First-principles data

Within r²SCAN, In in the symmetric tilt Σ3(112)/[1-10] GB of fcc Cu (1 solute atom per 0.63 nm²) (remark: not checked against measurements) is found to have a free-surface segregation energy from a substitutional site in bulk Cu (negative if bound) (solute at its most stable site on either fracture surface) of -1.29 eV.